First-principles data

| formula | case | functional | remark | result |
|---|---|---|---|---|
| a-InGaZnO (In:Ga:Zn = 2:1:2) | O atom (bonded to 2 In, 1 Ga and 1 Zn; 3.13 Å from the defect) at an O vacancy with one H 2.2 Å away (charge -1; as H on metal; the missing O was bonded to 1 In and 3 Zn; the metals nearest to the vacant site are Zn at 1.5 Å, In at 1.9 Å, Zn at 2.4 Å, Zn at 2.5 Å and Zn at 3.7 Å) | HSE06 on r2SCAN geometries | such values missed their lab check; a learned potential made the glass; metals trap two of the electrons, and in HSE06 such forms are almost never as stable as charge +1 | quadrupole coupling C_Q of ¹⁷O 1.63 MHz |
| In2O3 in the amorphous state | O atom (bonded to 4 In; 2.34 Å from the defect) at interstitial H (charge +1; as a hydroxyl; nearest metals In at 2.5 Å, In at 2.6 Å, In at 2.6 Å, In at 3.0 Å and In at 3.4 Å) | r²SCAN | such values missed their lab check; a learned potential made the glass; the sign means little, as η is near 1 | quadrupole coupling C_Q of ¹⁷O 1.24 MHz; field-gradient asymmetry η 0.99 |
| a-InGaZnO (In:Ga:Zn = 3:2:1) | O atom (bonded to 2 Ga and 1 Zn; 2.56 Å from the defect) at interstitial H (charge -1; as a hydroxyl; nearest metals Zn at 2.4 Å, Ga at 2.4 Å, Ga at 2.5 Å, Ga at 2.7 Å and In at 2.9 Å) | r²SCAN | such values missed their lab check; a learned potential made the glass; metals trap two of the electrons, and in HSE06 such forms are almost never as stable as charge +1; includes a lasting rearrangement of the glass | quadrupole coupling C_Q of ¹⁷O 5.80 MHz; field-gradient asymmetry η 0.42 |
| gallium zinc oxide (amorphous, 2 Ga per 1 Zn) | O atom (bonded to 2 Ga and 1 Zn at 1.87 to 1.99 Å), pristine structure from quench run 8 | HSE06 on r2SCAN geometries | such values missed their lab check; a learned potential made the glass | quadrupole coupling C_Q of ¹⁷O 4.66 MHz |
| a-InGaZnO (In:Ga:Zn = 1:2:1) | O atom (bonded to 2 In and 1 Zn; 3.14 Å from the defect) at interstitial H (charge -1; as H on metal; nearest metals Zn at 1.7 Å, Ga at 1.9 Å, Zn at 2.4 Å, Ga at 2.5 Å and In at 3.4 Å) | LAK on r2SCAN geometries | such values missed their lab check; a learned potential made the glass; usually not the lowest form at this charge | quadrupole coupling C_Q of ¹⁷O -3.62 MHz |
| gallium zinc oxide (amorphous, 1 Ga per 2 Zn) | O atom (bonded to 2 Ga and 1 Zn at 1.84 to 1.94 Å), pristine structure from quench run 5 | HSE06 on r2SCAN geometries | such values missed their lab check; a learned potential made the glass | quadrupole coupling C_Q of ¹⁷O 5.16 MHz |
| a-InGaZnO (In:Ga:Zn = 1:4:1) | O atom (bonded to 1 In and 2 Ga; to 1 In, 2 Ga and 1 Zn without the defect; 3.91 Å from the defect) at an O vacancy (charge 0; the missing O was bonded to 2 Ga and 1 Zn; nearest metals Ga at 1.6 Å, Zn at 1.7 Å, Ga at 2.2 Å, Ga at 2.6 Å and In at 3.3 Å) | HSE06 on r2SCAN geometries | such values missed their lab check; a learned potential made the glass | quadrupole coupling C_Q of ¹⁷O 5.06 MHz |
| indium gallium oxide (amorphous, 1 In per 2 Ga) | O atom (bonded to 3 Ga; 3.73 Å from the defect) at interstitial H (charge -1; as a hydroxyl; nearest metals Ga at 2.5 Å, Ga at 2.6 Å, In at 2.6 Å, Ga at 2.8 Å and In at 2.8 Å) | LAK on r2SCAN geometries | such values missed their lab check; a learned potential made the glass; metals trap two of the electrons, and in HSE06 such forms are almost never as stable as charge +1; includes a lasting rearrangement of the glass | quadrupole coupling C_Q of ¹⁷O 4.45 MHz |